Computed values

TASK gives an O vacancy with added 2 H near the interface of SiO2 on the polar faces of 4H-SiC (0.9 Å into the amorphous SiO2 from interface 1, the Si face, (0001), of 4H-SiC against SiO2) (remark: one site in one model; shallow levels aren't counted; the passivant doesn't stay bonded at the defect) a stable charge state in the p-type limit (E_F at the top of the 4H-SiC valence band) of 2 e and a lowest-formation-energy charge state at the 4H-SiC conduction band minimum of 0.00 e.